Computed values

Compound; Space group; Case; Functional; Surface energy [J/m2]
Sr8Cu3In4N5 (105); Immm; -; DFT (r2SCAN); 0.70
CsCl-type LiPd; Pm-3m; (110) surface; DFT (r2SCAN); 1.10
Mg13Ag3; P-6m2; (100) surface; DFT (r2SCAN); 0.72
Sr3PbZr4(AsO4)8 (10-1); C2; -; DFT (PBEsol); 0.51
ordered GaSb0.75As0.25 (110); I-42m; -; r2SCAN+rVV10; 0.71
ZnNi4O5 (101); C2/m; -; DFT (r2SCAN); 1.07
YGa2 (11-20); P6/mmm; -; DFT (r2SCAN); 1.40
MgHf4N5; C2/m; (31-2) surface; DFT (r2SCAN); 1.61
Lu5Te7 (101); C2/m; -; DFT (r2SCAN); 0.45
fluorite-type AuGa2 (100); -; -; DFT (r2SCAN); 0.86
Ga7Al24WN32 (011); P1; -; DFT (r2SCAN); 2.12
PbAl2S4 (011); Cccm; -; DFT (r2SCAN); 0.21
BaMg2Au3 (11-21); P6/mmm; -; DFT (r2SCAN); 0.66
Mo4O11; P21/c; (010) surface; DFT (r2SCAN); 0.71
AcZn (210); Pm-3m; -; DFT (r2SCAN); 0.91
BeGeAsP (010); Cc; -; DFT (r2SCAN); 1.00